Simulation summary

formula, system, functional, "S 2p3/2 BE (vs. EF, one-point calibration to experiment) [eV]"
bare Cu(100) surface, "S atom (bonded to 2 H, and to Cu of the surface) of intact adsorbed H2S, 0.99 nm⁻² coverage", PBEsol ΔSCF on r²SCAN+rVV10 geometries, 164.03